Ag at the Σ3(112)[1-10] symmetric tilt GB in fcc Rh (with 1.41 solute atoms per square nanometre) was studied in RPBE (remark: the same calculation in r2SCAN missed its lab check), where its strongest-binding-site segregation energy, relative to the most stable site in bulk Rh (negative if bound) equals -0.36 eV.